Hf(NMe2)4 adsorbed on Pt(111), with a quarter layer of O in fcc hollows (2×2), coverage 0.94 per nm², intact; rev-vdW-DF2 (remark: partly dissociated, with a bond stretched by over 18%; at best metastable, as a reacted form is lower in r2SCAN+rVV10; a bond of the surface opens); shortest bond from adsorbate Hf to surface O 1.91 Å